Computed values

At the r²SCAN level, polar orthorhombic (Pca21) ZrO2 with Ti on 6.25% of the cation sites ((111) film at 0% biaxial strain, one quasi-random Zr30Ti2O64 cell, uniform polarization reversal with the polar and spacer layers swapping roles) (remark: the same calculation in r2SCAN+rVV10 missed its lab check; real films switch at far lower fields) shows an intrinsic switching field from the maximum slope of the energy path, forward of 9.0 MV/cm and an Ec,int from the path's maximum slope, backward direction of 8.9 MV/cm.
According to r2SCAN+rVV10, polar orthorhombic (Pca21) HfO2 with Ca on 3.12% of the cation sites and compensating vacancies on 1.56% of the O sites ((001) film at +3% biaxial strain, one quasi-random Hf31CaO63 cell, uniform polarization reversal with the polar and spacer layers swapping roles) (remark: this method missed its lab check; the path passes a structure below both polar states; real films switch at far lower fields) has an intrinsic switching field from the maximum slope of the energy path, forward of 29.4 MV/cm and an Ec,int from the path's maximum slope, backward direction of 32.7 MV/cm.
At the GGA-PBEsol level, wurtzite GaN with Sc on 29.2% of the cation sites (stress-free, one quasi-random Ga34Sc14N48 cell, uniform polarization reversal through the layered hexagonal structure) (remark: the same calculation in r2SCAN+rVV10 missed its lab check; real films switch at far lower fields) shows an intrinsic switching field from the maximum slope of the energy path, forward of 21.1 MV/cm and an Ec,int from the path's maximum slope, backward direction of 21.1 MV/cm.
According to GGA-PBEsol, the noncentrosymmetric orthorhombic Pca2₁ polymorph of HfO2 ((111) film at -1% biaxial strain, uniform polarization reversal with oxygen crossing the cation planes, through Pbcm) (remark: the same calculation in r2SCAN+rVV10 missed its lab check; real films switch at far lower fields) has an intrinsic switching field from the maximum slope of the energy path, forward of 17.7 MV/cm and an Ec,int from the path's maximum slope, backward direction of 17.7 MV/cm.
According to GGA-PBEsol, wurtzite-structure GaN with 16.7% of its cation sites occupied by B ((0001) film at -2% biaxial strain, one quasi-random Ga40B8N48 cell, uniform polarization reversal through the layered hexagonal structure) (remark: the same calculation in r2SCAN+rVV10 missed its lab check; real films switch at far lower fields) has an intrinsic switching field from the maximum slope of the energy path, forward of 45.4 MV/cm and an Ec,int from the path's maximum slope, backward direction of 43.2 MV/cm.
At the r²SCAN level, layer-ordered wurtzite ZnO with Mg on 25% of cation sites, all in every second (0001) cation layer (stress-free, Zn36Mg12O48 cell, uniform polarization reversal through the layered hexagonal structure) (remark: the same calculation in r2SCAN+rVV10 missed its lab check; real films switch at far lower fields) shows an intrinsic switching field from the maximum slope of the energy path, forward of 15.2 MV/cm and an Ec,int from the path's maximum slope, backward direction of 15.2 MV/cm.
At the r²SCAN level, Gd,Nb-codoped polar orthorhombic ZrO2 (Pca2₁) with 12.5% Gd and 12.5% Nb on the cation sites (stress-free, one quasi-random Zr24Gd4Nb4O64 cell, uniform polarization reversal with oxygen crossing the cation planes, through Pbcm) (remark: the same calculation in r2SCAN+rVV10 missed its lab check; real films switch at far lower fields) shows an intrinsic switching field from the maximum slope of the energy path, forward of 13.2 MV/cm and an Ec,int from the path's maximum slope, backward direction of 13.5 MV/cm.
According to GGA-PBEsol, polar orthorhombic (Pca21) HfO2 with Al on 6.25% of the cation sites and compensating vacancies on 1.56% of the O sites ((001) film at -1% biaxial strain, one quasi-random Hf30Al2O63 cell, uniform polarization reversal with the polar and spacer layers swapping roles) (remark: the same calculation in r2SCAN+rVV10 missed its lab check; real films switch at far lower fields) has an intrinsic switching field from the maximum slope of the energy path, forward of 10.8 MV/cm and an Ec,int from the path's maximum slope, backward direction of 8.6 MV/cm.
At the r²SCAN level, wurtzite-type AlN with calcium substituted on 4.17% and zirconium on 4.17% of the cation sites (stress-free, one quasi-random Al44Ca2Zr2N48 cell, uniform polarization reversal through the layered hexagonal structure) (remark: the same calculation in r2SCAN+rVV10 missed its lab check; real films switch at far lower fields) shows an intrinsic switching field from the maximum slope of the energy path, forward of 28.2 MV/cm and an Ec,int from the path's maximum slope, backward direction of 27.6 MV/cm.
At the r²SCAN level, Y,Nb-codoped polar orthorhombic ZrO2 (Pca2₁) with 6.25% Y and 6.25% Nb on the cation sites (stress-free, one quasi-random Zr28Y2Nb2O64 cell, uniform polarization reversal through the tetragonal structure) (remark: the same calculation in r2SCAN+rVV10 missed its lab check; probably an upper bound; real films switch at far lower fields) shows an intrinsic switching field from the maximum slope of the energy path, forward of 8.3 MV/cm and an Ec,int from the path's maximum slope, backward direction of 8.0 MV/cm.
At the r²SCAN level, wurtzite-structure GaN with 33.3% of its cation sites occupied by In ((0001) film at +1% biaxial strain, one quasi-random Ga32In16N48 cell, uniform polarization reversal through the layered hexagonal structure) (remark: the same calculation in r2SCAN+rVV10 missed its lab check; real films switch at far lower fields) shows an intrinsic switching field from the maximum slope of the energy path, forward of 37.4 MV/cm and an Ec,int from the path's maximum slope, backward direction of 38.0 MV/cm.
According to r2SCAN+rVV10, wurtzite Ga0.75Sc0.25N with B on 8.33% of the cation sites (stress-free, one quasi-random Ga32Sc12B4N48 cell, uniform polarization reversal through the layered hexagonal structure) (remark: this method missed its lab check; real films switch at far lower fields) has an intrinsic switching field from the maximum slope of the energy path, forward of 23.9 MV/cm and an Ec,int from the path's maximum slope, backward direction of 27.5 MV/cm.
According to LDA, wurtzite-structure AlN with 16.7% of its cation sites occupied by La ((0001) film at +2% biaxial strain, one quasi-random Al40La8N48 cell, uniform polarization reversal through the layered hexagonal structure) (remark: the same calculation in r2SCAN+rVV10 missed its lab check; real films switch at far lower fields) has an intrinsic switching field from the maximum slope of the energy path, forward of 28.3 MV/cm and an Ec,int from the path's maximum slope, backward direction of 26.2 MV/cm.
According to GGA-PBEsol, orthorhombic Pca2_1 HfO2 with Al and Ce on 12.5% and 6.25% of the cation sites and compensating V_O on 3.12% of the O sites (stress-free, one quasi-random Hf26Al4Ce2O62 cell, uniform polarization reversal with oxygen crossing the cation planes, through Pbcm) (remark: the same calculation in r2SCAN+rVV10 missed its lab check; real films switch at far lower fields) has an intrinsic switching field from the maximum slope of the energy path, forward of 17.7 MV/cm and an Ec,int from the path's maximum slope, backward direction of 17.2 MV/cm.
At the GGA-PBEsol level, wurtzite GaN with Sc on 41.7% of the cation sites ((0001) film at 0% biaxial strain, one quasi-random Ga28Sc20N48 cell, uniform polarization reversal through the layered hexagonal structure) (remark: the same calculation in r2SCAN+rVV10 missed its lab check; real films switch at far lower fields) shows an intrinsic switching field from the maximum slope of the energy path, forward of 19.6 MV/cm and an Ec,int from the path's maximum slope, backward direction of 19.5 MV/cm.
At the GGA-PBEsol level, polar orthorhombic (Pca21) Hf0.5Zr0.5O2 with Ce on 6.25% of the cation sites ((001) film at -3% biaxial strain, one quasi-random Hf15Zr15Ce2O64 cell, uniform polarization reversal with the polar and spacer layers swapping roles) (remark: the same calculation in r2SCAN+rVV10 missed its lab check; real films switch at far lower fields) shows an intrinsic switching field from the maximum slope of the energy path, forward of 12.6 MV/cm and an Ec,int from the path's maximum slope, backward direction of 12.4 MV/cm.
At the r²SCAN level, cerium-doped Pca2_1 ZrO2 (12.5% of cation sites) with the dopants filling neighbouring cation planes perpendicular to the polar c axis successively (stress-free, Zr28Ce4O64 cell, uniform polarization reversal with oxygen crossing the cation planes, through Pbcm) (remark: the same calculation in r2SCAN+rVV10 missed its lab check; real films switch at far lower fields) shows an intrinsic switching field from the maximum slope of the energy path, forward of 13.6 MV/cm and an Ec,int from the path's maximum slope, backward direction of 13.6 MV/cm.
At the GGA-PBEsol level, Lu,Ta-codoped polar orthorhombic HfO2 (Pca2₁) with 6.25% Lu and 6.25% Ta on the cation sites (stress-free, one quasi-random Hf28Lu2Ta2O64 cell, uniform polarization reversal with the polar and spacer layers swapping roles) (remark: the same calculation in r2SCAN+rVV10 missed its lab check; another path to the same state is lower; real films switch at far lower fields) shows an intrinsic switching field from the maximum slope of the energy path, forward of 15.5 MV/cm and an Ec,int from the path's maximum slope, backward direction of 15.1 MV/cm.
According to LDA, wurtzite-structure AlN with 8.33% of its cation sites occupied by Lu ((0001) film at +1% biaxial strain, one quasi-random Al44Lu4N48 cell, uniform polarization reversal through the layered hexagonal structure) (remark: the same calculation in r2SCAN+rVV10 missed its lab check; real films switch at far lower fields) has an intrinsic switching field from the maximum slope of the energy path, forward of 29.2 MV/cm and an Ec,int from the path's maximum slope, backward direction of 29.2 MV/cm.
According to GGA-PBEsol, polar orthorhombic (Pca21) Hf0.5Zr0.5O2 with Ba on 3.12% of the cation sites and compensating vacancies on 1.56% of the O sites (stress-free, one quasi-random Zr16Hf15BaO63 cell, uniform polarization reversal with oxygen crossing the cation planes, through Pbcm) (remark: the same calculation in r2SCAN+rVV10 missed its lab check; real films switch at far lower fields) has an intrinsic switching field from the maximum slope of the energy path, forward of 16.6 MV/cm and an Ec,int from the path's maximum slope, backward direction of 17.6 MV/cm.
At the LDA level, Y,Nb-codoped polar orthorhombic HfO2 (Pca2₁) with 3.12% Y and 3.12% Nb on the cation sites (stress-free, one quasi-random Hf30YNbO64 cell, uniform polarization reversal through the tetragonal structure) (remark: the same calculation in r2SCAN+rVV10 missed its lab check; real films switch at far lower fields) shows an intrinsic switching field from the maximum slope of the energy path, forward of 17.6 MV/cm and an Ec,int from the path's maximum slope, backward direction of 17.6 MV/cm.
According to LDA, wurtzite Al0.75Sc0.25N with B on 8.33% of the cation sites ((0001) film at +1% biaxial strain, one quasi-random Al32Sc12B4N48 cell, uniform polarization reversal through the layered hexagonal structure) (remark: the same calculation in r2SCAN+rVV10 missed its lab check; real films switch at far lower fields) has an intrinsic switching field from the maximum slope of the energy path, forward of 15.2 MV/cm and an Ec,int from the path's maximum slope, backward direction of 16.8 MV/cm.
At the LDA level, polar orthorhombic (Pca21) ZrO2 with Y on 6.25% of the cation sites and compensating vacancies on 1.56% of the O sites ((001) film at 0% biaxial strain, one quasi-random Zr30Y2O63 cell, uniform polarization reversal with the polar and spacer layers swapping roles) (remark: the same calculation in r2SCAN+rVV10 missed its lab check; real films switch at far lower fields) shows an intrinsic switching field from the maximum slope of the energy path, forward of 6.9 MV/cm and an Ec,int from the path's maximum slope, backward direction of 4.8 MV/cm.
According to r²SCAN, polar orthorhombic (Pca21) HfO2 with Si on 6.25% of the cation sites ((111) film at -1% biaxial strain, one quasi-random Hf30Si2O64 cell, uniform polarization reversal with the polar and spacer layers swapping roles) (remark: the same calculation in r2SCAN+rVV10 missed its lab check; another path to the same state is lower; real films switch at far lower fields) has an intrinsic switching field from the maximum slope of the energy path, forward of 6.9 MV/cm and an Ec,int from the path's maximum slope, backward direction of 6.9 MV/cm.
According to r2SCAN+rVV10, Ga,Ta-codoped polar orthorhombic Hf0.5Zr0.5O2 (Pca2₁) with 6.25% Ga and 6.25% Ta on the cation sites (stress-free, one quasi-random Hf14Zr14Ga2Ta2O64 cell, uniform polarization reversal with the polar and spacer layers swapping roles) (remark: this method missed its lab check; another path to the same state is lower; real films switch at far lower fields) has an intrinsic switching field from the maximum slope of the energy path, forward of 12.2 MV/cm and an Ec,int from the path's maximum slope, backward direction of 10.7 MV/cm.
According to LDA, polar orthorhombic (Pca21) HfO2 with Sr on 3.12% of the cation sites and compensating vacancies on 1.56% of the O sites ((111) film at -1% biaxial strain, one quasi-random Hf31SrO63 cell, uniform polarization reversal with the polar and spacer layers swapping roles) (remark: the same calculation in r2SCAN+rVV10 missed its lab check; real films switch at far lower fields) has an intrinsic switching field from the maximum slope of the energy path, forward of 14.8 MV/cm and an Ec,int from the path's maximum slope, backward direction of 11.9 MV/cm.
According to r2SCAN+rVV10, polar orthorhombic (Pca21) HfO2 with Be on 3.12% of the cation sites and compensating vacancies on 1.56% of the O sites (stress-free, one quasi-random Hf31BeO63 cell, uniform polarization reversal with oxygen crossing the cation planes, through Pbcm) (remark: this method missed its lab check; real films switch at far lower fields) has an intrinsic switching field from the maximum slope of the energy path, forward of 25.0 MV/cm and an Ec,int from the path's maximum slope, backward direction of 17.1 MV/cm.
At the r²SCAN level, polar orthorhombic (Pca21) Hf0.5Zr0.5O2 with Gd on 6.25% of the cation sites and compensating vacancies on 1.56% of the O sites (stress-free, one quasi-random Hf15Zr15Gd2O63 cell, uniform polarization reversal through the tetragonal structure) (remark: the same calculation in r2SCAN+rVV10 missed its lab check; the tetragonal structure is distorted; real films switch at far lower fields) shows an intrinsic switching field from the maximum slope of the energy path, forward of 11.8 MV/cm and an Ec,int from the path's maximum slope, backward direction of 7.9 MV/cm.
According to r²SCAN, polar orthorhombic (Pca21) Hf0.5Zr0.5O2 with Ca on 6.25% of the cation sites and compensating vacancies on 3.12% of the O sites (stress-free, one quasi-random Hf15Zr15Ca2O62 cell, uniform polarization reversal through the tetragonal structure) (remark: the same calculation in r2SCAN+rVV10 missed its lab check; the tetragonal structure is distorted; real films switch at far lower fields) has an intrinsic switching field from the maximum slope of the energy path, forward of 11.5 MV/cm and an Ec,int from the path's maximum slope, backward direction of 8.0 MV/cm.
According to GGA-PBEsol, wurtzite-structure AlN with 4.17% of its cation sites occupied by B ((0001) film at +2% biaxial strain, one quasi-random Al46B2N48 cell, uniform polarization reversal through the layered hexagonal structure) (remark: the same calculation in r2SCAN+rVV10 missed its lab check; real films switch at far lower fields) has an intrinsic switching field from the maximum slope of the energy path, forward of 27.3 MV/cm and an Ec,int from the path's maximum slope, backward direction of 27.1 MV/cm.
At the r2SCAN+rVV10 level, polar orthorhombic (Pca21) ZrO2 with La on 3.12% of the cation sites, Ga on 3.12% of the cation sites and compensating vacancies on 1.56% of the O sites (stress-free, one quasi-random Zr30LaGaO63 cell, uniform polarization reversal with oxygen crossing the cation planes, through Pbcm) (remark: this method missed its lab check; real films switch at far lower fields) shows an intrinsic switching field from the maximum slope of the energy path, forward of 13.6 MV/cm and an Ec,int from the path's maximum slope, backward direction of 13.3 MV/cm.
At the r2SCAN+rVV10 level, wurtzite GaN with Zn on 2.08% of the cation sites and O on 2.08% of the anion sites (stress-free, one quasi-random Ga47ZnN47O cell, uniform polarization reversal through the layered hexagonal structure) (remark: this method missed its lab check; real films switch at far lower fields) shows an intrinsic switching field from the maximum slope of the energy path, forward of 40.2 MV/cm and an Ec,int from the path's maximum slope, backward direction of 40.2 MV/cm.